DFT results

CI$_2$⁺ + F + 2e⁻ channel in electron ionization of gaseous CFI$_2$ | B2GP-PLYP-D3(BJ)//ωB97X-D3(BJ) (remark: not checked against measurements) | thermochemical threshold energy at 0 K: 12.28 eV